First-principles data

r²SCAN predicts that triclinic LiGaTiGeO$_6$ (space group P1) has a magnetic moment of 0.00 μB/atom.

r2SCAN+U predicts that orthorhombic Na$_2$Fe$_4$CrV$_5$O$_{16}$ (space group C222$_1$) has a magnetic moment of 0.25 μB/atom.